First-principles data

We ran GGA-PBEsol on Ag2Au4La (I4/mmm) and found that its formation energy per atom is -0.42 eV/atom.
When InRbS2 (I4/mcm) is calculated with r2SCAN+rVV10 (remark: doubtful: it includes the strain energy of another functional's geometry), the formation energy per atom is -1.19 eV/atom.
We ran r2SCAN+D3(BJ)-ATM+SOC on Pt2CdZn (P4/mmm) and found that its formation energy per atom is -0.49 eV/atom.
We ran r2SCAN+SOC on AgY2Mg (Fm-3m) and found that its formation energy per atom is -0.18 eV/atom.
When PoAlGaSe4 (I-4) is calculated with r²SCAN, the formation energy per atom is -0.66 eV/atom.
We ran HSE06 on Zn3CuBa (I4mm) and found that its formation energy per atom is -0.11 eV/atom.
When Zn3CdBe3Te7 (R3m) is calculated with GGA-PBEsol, the formation energy per atom is -0.33 eV/atom.
When Bi2AuAgCaBa (C2/m) is calculated with HSE06 (remark: doubtful: it includes the strain energy of another functional's geometry), the formation energy per atom is -0.76 eV/atom.